Q: What does GGA-PBEsol give for Eu2NiPdZn2Al4 (space group Amm2)?
A: The mixing energy relative to EuNiZnAl2 and EuPdZnAl2 in the I4mm structure is 0.496 meV per atom, the ν_H is 0.319, the polycrystalline longitudinal sound velocity is 4.435 km s⁻¹, the speed of sound (shear waves, polycrystal) is 2.287 km s⁻¹ and the Debye temperature from elastic wave velocities is 288.5 K.